DFT results

ZrIrPdZn (F-43m) by r2SCAN => interband imaginary permittivity ε″ at 3 eV 14, interband imaginary permittivity ε″ at 5 eV 15
ScZn2Al (Ama2) by r2SCAN => interband imaginary permittivity ε″ at 0.5 eV 50, interband imaginary permittivity ε″ at 0.75 eV 51, interband imaginary permittivity ε″ at 1 eV 38, interband imaginary permittivity ε″ at 1.25 eV 32, interband imaginary permittivity ε″ at 1.5 eV 30, interband imaginary permittivity ε″ at 2 eV 20
Y$_3$Zn$_2$ (P4/mmm) by r2SCAN => interband imaginary permittivity ε″ at 3 eV 11, interband imaginary permittivity ε″ at 5 eV 5.0
V$_4$W$_5$Mo$_2$ (C2/m) by r2SCAN => interband imaginary permittivity ε″ at 3 eV 21, interband imaginary permittivity ε″ at 5 eV 20